First-principles data

rhombohedral RhCr2N in R3m / r2SCAN+rVV10 / enthalpy of formation: -0.24 eV per atom
Co2P2O7 in C2/m / PBEsol / enthalpy of formation: -1.66 eV per atom
trigonal SnTi2TaSe8 in P3m1 / r2SCAN+rVV10+SOC (remark: doubtful: it includes the strain energy of another functional's geometry) / enthalpy of formation: -0.96 eV per atom
orthorhombic Rh6VTi5 in Immm / PET-OMat-S (machine-learned potential) / enthalpy of formation: -0.71 eV per atom
monoclinic Mo2TiS6 in Cm / LDA (remark: doubtful: it includes the strain energy of another functional's geometry) / enthalpy of formation: -1.16 eV per atom
hexagonal Zn3CuSc3Si2 in P-62m / r²SCAN / enthalpy of formation: -0.63 eV per atom
tetragonal Pd3NbZr4 in P4/mmm / LDA (remark: doubtful: it includes the strain energy of another functional's geometry) / enthalpy of formation: -0.45 eV per atom
monoclinic Sn3Ga2Ti4Ge3 in Cm / OFR2 (remark: doubtful: it includes the strain energy of another functional's geometry) / enthalpy of formation: -0.30 eV per atom
orthorhombic Al9W2Ti in Fmmm / PET-OMAD-S (machine-learned potential) / enthalpy of formation: -0.24 eV per atom
orthorhombic AgScSrTe3 in Cmcm / r2SCAN+rVV10 (remark: doubtful: it includes the strain energy of another functional's geometry) / enthalpy of formation: -1.28 eV per atom
monoclinic Sn4HgCdPb2Se8 in P2/m / r²SCAN / enthalpy of formation: -0.45 eV per atom
orthorhombic Bi4SrBa3O10 in Pmc2_1 / MACE-MPA-0 (machine-learned potential) / enthalpy of formation: -2.09 eV per atom
orthorhombic NiTiP in Pnma / r²SCAN / enthalpy of formation: -1.14 eV per atom
Ti6C3S2 in C2/m / MACE-MPA-0 (machine-learned potential) / enthalpy of formation: -1.08 eV per atom
rhombohedral CuPt3 in R-3m / PBEsol / enthalpy of formation: -0.07 eV per atom
Ga3AlP3As in Pmm2 / SCAN+rVV10 (remark: doubtful: it includes the strain energy of another functional's geometry) / enthalpy of formation: -0.48 eV per atom